Calculated properties

HSE06+D3 gives C7H8N2O2 (space group Cc) a CBM effective mass of 2.78 m_0.